Calculated properties

Within DFT (r2SCAN), C on the Si site at the Si-terminated NiSi₂(111)/Si-terminated 3C-SiC(111) coincidence interface (one impurity atom per 1.13 nm², near-coincidence match of 9:13 surface cells, in-plane rotation 13.9°, misfit accommodated by straining SiC 2.9% and 2.9%) (remark: not checked against measurements; an idealized interface, with no sites tried inside the SiC; the solute relaxes over 1 Å off that site) is found to have a segregation energy from its most stable form, off the lattice sites beside an empty Si site, in bulk NiSi2 (negative if bound) (most stable site) of -1.70 eV.